{"compound": "α-Al2O3", "space_group": "R-3c", "system": "C_Al, charge +2, spin 1/2, about C1 symmetry, nucleus: Al with 5 O at 1.80 to 1.93 Å, 1.88 Å from the atom with the most spin", "method": "DD-PBE0 on HSE06 geometries", "²⁷Al CQ [MHz]": 5.58, "site spin magnetisation (Voronoi-cell integration) [electrons]": -0.004}
{"compound": "wurtzite AlN", "space_group": "P63mc", "system": "N_Al, charge +1, spin 1/2, about Cs symmetry, nucleus: Al with 4 N at 1.86 to 2.11 Å, 3.12 Å from the atom with the most spin", "method": "HSE06", "remark": "the sign means little, as η is near 1", "²⁷Al CQ [MHz]": 10.9, "asymmetry of the EFG tensor": 0.97}